DFT results

| Crystal | System | Method | Remark | Segregation energy E_seg relative to the slab centre (negative = favourable) [eV per Al] |
|---|---|---|---|---|
| unsupported (111) nanosheet comprising 6 cationic layers of m-ZrO2 (P21/c) | unpassivated, 1 Al on Zr sites plus 1 interstitial H per 49 Å² surface cell, dopants in the top cation layer | PBEsol on r2SCAN+rVV10 geometries | the same calculation in r2SCAN+rVV10 missed its lab check; includes a lasting rearrangement of the host | -0.900 |